Ca1 Np1 O6 Sr2 (#14) | r2SCAN+U | electrons per atom (filled shells, Np 6d) 1.7 | band centre from the valence band top (filled shells, Np 6d) -2.84 eV | electrons per atom (filled shells, Np 5f) 3.6 | band centre from the valence band top (filled shells, Np 5f) -1.12 eV | electrons per atom (filled shells, O 2p) 4.9 | band centre from the valence band top (filled shells, O 2p) -1.65 eV
Ba4 Ga1 In3 (#25) | DFT (r2SCAN) | electrons per atom (filled shells, Ga 4s) 1.5 | band centre from the Fermi level (filled shells, Ga 4s) -5.59 eV | electrons per atom (filled shells, Ga 4p) 2.7 | band centre from the Fermi level (filled shells, Ga 4p) -1.29 eV
As2 Hf1 Si2 Ta1 (#99) | DFT (r2SCAN) | electrons per atom (filled shells, Hf 5d) 3.2 | band centre from the Fermi level (filled shells, Hf 5d) -2.90 eV | electrons per atom (filled shells, Ta 5d) 4.1 | band centre from the Fermi level (filled shells, Ta 5d) -3.07 eV | electrons per atom (filled shells, Si 3p) 2.8 | electrons per atom (filled shells, As 4s) 1.6
La2 P1 Pd2 Pt6 (#38) | DFT (r2SCAN) | electrons per atom (filled shells, La 5d) 2.0 | band centre from the Fermi level (filled shells, La 5d) -3.36 eV | electrons per atom (filled shells, La 4f) 0.2 | band centre from the Fermi level (filled shells, La 4f) -2.36 eV | electrons per atom (filled shells, Pd 4d) 9.2 | band centre from the Fermi level (filled shells, Pd 4d) -3.39 eV
Sc2Ir2Ga3 (C2/m) | DFT (r2SCAN) | electrons per atom (filled shells, Sc 3d) 1.8 | band centre from the Fermi level (filled shells, Sc 3d) -2.39 eV | electrons per atom (filled shells, Ir 5d) 8.1 | band centre from the Fermi level (filled shells, Ir 5d) -2.98 eV | electrons per atom (filled shells, Ga 4s) 1.1 | band centre from the Fermi level (filled shells, Ga 4s) -7.12 eV
Au2 Ca1 (#194) | DFT (r2SCAN) | electrons per atom (filled shells, Au 5d) 9.8 | band centre from the Fermi level (filled shells, Au 5d) -4.49 eV
Y4ZrCo5 (P4/mmm) | DFT (r2SCAN) | electrons per atom (filled shells, Y 4d) 2.3 | band centre from the Fermi level (filled shells, Y 4d) -1.75 eV | electrons per atom (filled shells, Zr 4d) 3.2 | band centre from the Fermi level (filled shells, Zr 4d) -2.10 eV | electrons per atom (filled shells, Co 3d) 7.8 | band centre from the Fermi level (filled shells, Co 3d) -1.75 eV
In2 Mg1 Rh3 (#65) | DFT (r2SCAN) | electrons per atom (filled shells, Rh 4d) 8.6 | band centre from the Fermi level (filled shells, Rh 4d) -2.16 eV | electrons per atom (filled shells, In 5s) 1.0 | band centre from the Fermi level (filled shells, In 5s) -6.57 eV | electrons per atom (filled shells, In 5p) 2.1 | band centre from the Fermi level (filled shells, In 5p) -3.72 eV
trivanadium heptoxide (V3O7) (#139) | r2SCAN+U | electrons per atom (filled shells, V 3d) 2.9 | band centre from the Fermi level (filled shells, V 3d) -4.99 eV | electrons per atom (filled shells, O 2p) 4.7 | band centre from the Fermi level (filled shells, O 2p) -4.40 eV
In2 Sn1 Te1 (#122) | r2SCAN+rVV10 | electrons per atom (filled shells, In 5s) 1.2 | band centre from the valence band top (filled shells, In 5s) -5.53 eV | electrons per atom (filled shells, In 5p) 1.8 | electrons per atom (filled shells, Sn 5s) 1.3 | band centre from the valence band top (filled shells, Sn 5s) -7.28 eV | electrons per atom (filled shells, Sn 5p) 2.8
Ce1 Ge1 Pt2 Si1 (#129) | DFT (r2SCAN) | electrons per atom (filled shells, Ge 4s) 1.4 | band centre from the Fermi level (filled shells, Ge 4s) -9.16 eV | electrons per atom (filled shells, Ge 4p) 2.7 | band centre from the Fermi level (filled shells, Ge 4p) -3.92 eV | electrons per atom (filled shells, Si 3p) 2.8 | band centre from the Fermi level (filled shells, Si 3p) -4.07 eV
Ag1 I3 O8 (#82) | DFT (r2SCAN) | electrons per atom (filled shells, Ag 4d) 9.9 | band centre from the valence band top (filled shells, Ag 4d) -0.81 eV | electrons per atom (filled shells, I 5p) 2.2 | band centre from the valence band top (filled shells, I 5p) -5.81 eV | electrons per atom (filled shells, O 2p) 4.8 | band centre from the valence band top (filled shells, O 2p) -3.19 eV
Ag9 Al2 Sr1 (#141) | DFT (r2SCAN) | electrons per atom (filled shells, Ag 4d) 9.8 | band centre from the Fermi level (filled shells, Ag 4d) -5.11 eV | electrons per atom (filled shells, Al 3p) 2.7 | band centre from the Fermi level (filled shells, Al 3p) -3.22 eV
Cr1 Cu1 Pd3 (#15) | DFT (r2SCAN) | electrons per atom (filled shells, Cr 3d) 4.8 | band centre from the Fermi level (filled shells, Cr 3d) -1.85 eV | electrons per atom (filled shells, Pd 4d) 9.4 | band centre from the Fermi level (filled shells, Pd 4d) -2.88 eV | electrons per atom (filled shells, Cu 3d) 9.8 | band centre from the Fermi level (filled shells, Cu 3d) -2.31 eV
Y6Ru5Cu (Cmmm) | DFT (r2SCAN) | electrons per atom (filled shells, Y 4d) 2.1 | band centre from the Fermi level (filled shells, Y 4d) -1.83 eV | electrons per atom (filled shells, Ru 4d) 7.5 | band centre from the Fermi level (filled shells, Ru 4d) -1.45 eV | electrons per atom (filled shells, Cu 3d) 9.7 | band centre from the Fermi level (filled shells, Cu 3d) -3.06 eV
Cu3 S8 Sn3 (#166) | DFT (r2SCAN) | electrons per atom (filled shells, Cu 3d) 9.6 | band centre from the Fermi level (filled shells, Cu 3d) -2.31 eV | electrons per atom (filled shells, Sn 5s) 1.2 | band centre from the Fermi level (filled shells, Sn 5s) -8.73 eV | electrons per atom (filled shells, Sn 5p) 2.0 | electrons per atom (filled shells, S 3p) 4.7
2H-NbS2 (P63/mmc) | r2SCAN+rVV10 | electrons per atom (filled shells, Nb 4d) 4.0 | electrons per atom (filled shells, S 3p) 4.4 | band centre from the Fermi level (filled shells, S 3p) -3.72 eV
Au2 F8 Ni1 (#14) | r2SCAN+U | electrons per atom (filled shells, Ni 3d) 8.1 | band centre from the valence band top (filled shells, Ni 3d) -2.09 eV | electrons per atom (filled shells, Au 5d) 8.6 | band centre from the valence band top (filled shells, Au 5d) -2.75 eV | electrons per atom (filled shells, F 2p) 5.6 | band centre from the valence band top (filled shells, F 2p) -3.16 eV
Ag1 La2 Zn1 (#25) | DFT (r2SCAN) | electrons per atom (filled shells, Zn 3d) 9.9 | band centre from the Fermi level (filled shells, Zn 3d) -7.16 eV
Ca3 F1 Sb2 (#62) | r2SCAN+rVV10 | electrons per atom (filled shells, Sb 5s) 1.8 | band centre from the Fermi level (filled shells, Sb 5s) -8.57 eV | electrons per atom (filled shells, Sb 5p) 4.7 | band centre from the Fermi level (filled shells, Sb 5p) -1.59 eV | electrons per atom (filled shells, F 2p) 5.8 | band centre from the Fermi level (filled shells, F 2p) -6.75 eV
calcium tungstate (CaWO4) (#13) | DFT (r2SCAN) | electrons per atom (filled shells, W 5d) 3.0 | band centre from the valence band top (filled shells, W 5d) -3.89 eV | electrons per atom (filled shells, O 2p) 4.9 | band centre from the valence band top (filled shells, O 2p) -2.12 eV
Co1 Cu1 Hf2 Sn2 (#156) | DFT (r2SCAN) | electrons per atom (filled shells, Sn 5s) 1.3 | band centre from the Fermi level (filled shells, Sn 5s) -8.77 eV | electrons per atom (filled shells, Sn 5p) 3.2 | band centre from the Fermi level (filled shells, Sn 5p) -3.68 eV
Mn1 N1 O1 Si1 (#29) | DFT (r2SCAN) | electrons per atom (filled shells, N 2p) 4.5 | band centre from the Fermi level (filled shells, N 2p) -5.13 eV
Br6 K2 Sc1 Tl1 (#146) | r2SCAN+rVV10 | electrons per atom (filled shells, Br 4p) 5.5 | band centre from the valence band top (filled shells, Br 4p) -1.59 eV
Fe4 Ge4 Hf2 Sc1 (#71) | DFT (r2SCAN) | electrons per atom (filled shells, Ge 4s) 1.4 | band centre from the Fermi level (filled shells, Ge 4s) -9.58 eV | electrons per atom (filled shells, Ge 4p) 3.2 | band centre from the Fermi level (filled shells, Ge 4p) -3.66 eV
TiNi2Cu (I4/mmm) | DFT (r2SCAN) | electrons per atom (filled shells, Ti 3d) 3.0 | band centre from the Fermi level (filled shells, Ti 3d) -2.52 eV | electrons per atom (filled shells, Ni 3d) 8.9 | band centre from the Fermi level (filled shells, Ni 3d) -2.13 eV | electrons per atom (filled shells, Cu 3d) 9.7 | band centre from the Fermi level (filled shells, Cu 3d) -3.51 eV
Al9 Cu1 Mg4 O36 Si9 (#3) | DFT (r2SCAN) | electrons per atom (filled shells, O 2p) 5.2 | band centre from the valence band top (filled shells, O 2p) -4.76 eV
Cs1 Eu1 S2 (#194) | r2SCAN+rVV10 | electrons per atom (filled shells, Cs 5p) 5.9 | band centre from the Fermi level (filled shells, Cs 5p) -8.15 eV | electrons per atom (filled shells, Eu 5d) 1.8 | electrons per atom (filled shells, Eu 4f) 6.4 | band centre from the Fermi level (filled shells, Eu 4f) -0.99 eV | electrons per atom (filled shells, S 3p) 4.8
Ga2 Pt3 Sb1 (#63) | DFT (r2SCAN) | electrons per atom (filled shells, Sb 5s) 1.6 | band centre from the Fermi level (filled shells, Sb 5s) -10.02 eV | electrons per atom (filled shells, Sb 5p) 3.1 | band centre from the Fermi level (filled shells, Sb 5p) -4.42 eV
Pd1 Pt6 Zn2 (#12) | DFT (r2SCAN) | electrons per atom (filled shells, Pd 4d) 9.3 | band centre from the Fermi level (filled shells, Pd 4d) -3.05 eV | electrons per atom (filled shells, Pt 5d) 9.1 | band centre from the Fermi level (filled shells, Pt 5d) -3.14 eV | electrons per atom (filled shells, Zn 3d) 10 | band centre from the Fermi level (filled shells, Zn 3d) -7.20 eV
K2 Mn1 Te4 Zn2 (#12) | r2SCAN+rVV10 | electrons per atom (filled shells, Te 5s) 1.9 | band centre from the valence band top (filled shells, Te 5s) -11.40 eV | electrons per atom (filled shells, Te 5p) 5.1 | band centre from the valence band top (filled shells, Te 5p) -2.76 eV
B1 Ni4 Zr1 (#191) | DFT (r2SCAN) | electrons per atom (filled shells, Zr 4d) 3.0 | band centre from the Fermi level (filled shells, Zr 4d) -2.99 eV | electrons per atom (filled shells, Ni 3d) 8.8 | band centre from the Fermi level (filled shells, Ni 3d) -2.46 eV | electrons per atom (filled shells, B 2p) 2.7 | band centre from the Fermi level (filled shells, B 2p) -4.85 eV